First-principles data

With DFT-LDA, we obtain for Ti (space group Fm-3m) a density of states at the Fermi level of 1.586 states/eV per atom, a mean carrier speed at the Fermi energy of 3.824 10⁵ m/s, a shear modulus (VRH average) of 35.03 GPa, an isotropic Young's modulus in the Voigt–Reuss–Hill (VRH) scheme of 95.94 GPa, an elastic stiffness coefficient c11 of 145.6 GPa and an elastic stiffness coefficient c12 of 110.6 GPa. Measurements on Ti (P63/mmc) find a shear modulus of 43 GPa (approximate). Measurements on Ti (hcp, P63/mmc) find a Young's modulus of 110 GPa.
Calculations on AgIn2N (space group P4/mmm) with GGA-PBEsol yield a density of states at the Fermi level of 0.380 states/eV per atom and a mean carrier speed at the Fermi energy of 3.821 10⁵ m/s.
Calculations on PtS4Ta (space group #10) with PBE+D3(BJ) yield a density of states at the Fermi level of 0.651 states/eV per atom.
Calculations on 1T-Te2Ti (space group #164) with r²SCAN+rVV10 yield a density of states at the Fermi level of 0.422 states/eV per atom and a mean carrier speed at the Fermi energy of 3.843 10⁵ m/s.